Nb₃Pt(110) on KZnF₃(110) by r²SCAN+rVV10 (remark: this method failed a lab check: work of separation) => ideal work of separation 1.95 J m⁻²
TaIr₃(100) on RbNdS₂(10-14) by r²SCAN+rVV10 (remark: this method failed a lab check: work of separation) => ideal work of separation 1.59 J m⁻²
junction between In0.5Al0.3125Ga0.1875Sb and Al0.1875In0.8125Sb on Al0.1875In0.8125Sb(001) by HSE06+SOC => conduction band offset E_c(Al0.1875In0.8125Sb) − E_c(In0.5Al0.3125Ga0.1875Sb) -0.0560 eV, valence band offset E_v(In0.5Al0.3125Ga0.1875Sb) − E_v(Al0.1875In0.8125Sb) 0.0250 eV, calculated band gap of In₀.₅Al₀.₃₁₂₅Ga₀.₁₈₇₅Sb 0.454 eV, calculated band gap of Al0.1875In0.8125Sb 0.423 eV
hexagonal C(0001) on tetragonal BaTiO₃(100) by r²SCAN+rVV10 => minimum interfacial distance 3.35 angstrom, interface dipole 1.24 eV
junction between Cd₀.₅₆₂₅Zn₀.₄₃₇₅Se and Cd₀.₄₃₇₅Mg₀.₅₆₂₅S₀.₆₂₅Se₀.₀₆₂₅Te₀.₃₁₂₅ on InP(001) by HSE06+SOC => conduction band offset E_c(Cd0.4375Mg0.5625S0.625Se0.0625Te0.3125) − E_c(Cd0.5625Zn0.4375Se) 0.475 eV, valence band offset E_v(Cd0.5625Zn0.4375Se) − E_v(Cd0.4375Mg0.5625S0.625Se0.0625Te0.3125) -0.00458 eV, calculated band gap of Cd0.5625Zn0.4375Se 1.68 eV, calculated band gap of Cd₀.₄₃₇₅Mg₀.₅₆₂₅S₀.₆₂₅Se₀.₀₆₂₅Te₀.₃₁₂₅ 2.15 eV
Fm-3m LiBr(110) on Pm-3m BaSnO3(100), fit 2 by r²SCAN+rVV10 with HSE06 band edges => valence band offset E_v(LiBr) − E_v(BaSnO₃) 0.713 eV, conduction band offset E_c(LiBr) − E_c(BaSnO₃) 4.26 eV
Al(100) on CaS(100) by r²SCAN+rVV10 => minimum interfacial distance 2.72 angstrom, interface dipole 1.58 eV
CaMg₂Bi₂(0001) on Ge(100), fit 2 by r²SCAN+rVV10 with HSE06 band edges => valence band offset E_v(CaMg₂Bi₂) − E_v(Ge) 0.146 eV, conduction band offset E_c(CaMg₂Bi₂) − E_c(Ge) 0.0454 eV